Computed values

Si on Hf's site next to interstitial O in HfO2 [Pca21] (charge +1, C1 symmetry, atom: the defect's Si, with 6 O as neighbours) was studied in DFT-r2SCAN, where its on-site IFC along the stiffest principal axis (rest of the lattice fixed) equals 35.8 eV/Å², its second-largest eigenvalue of the single-atom Hessian (all other atoms frozen) equals 23.4 eV/Å² and its smallest eigenvalue of the on-site force-constant matrix with all other atoms held fixed equals 18.3 eV/Å². Be on Ga's site next to Sn on Ga's site in beta-Ga2O3 [C2/m] (charge +1, at a 4-fold site of Ga and a 6-fold site of Ga, Cs symmetry, atom: the defect's Be, with 4 O as neighbours) was studied in DFT-r2SCAN, where its on-site IFC along the stiffest principal axis (rest of the lattice fixed) equals 16.3 eV/Å², its second-largest eigenvalue of the single-atom Hessian (all other atoms frozen) equals 12.9 eV/Å² and its smallest eigenvalue of the on-site force-constant matrix with all other atoms held fixed equals 4.11 eV/Å².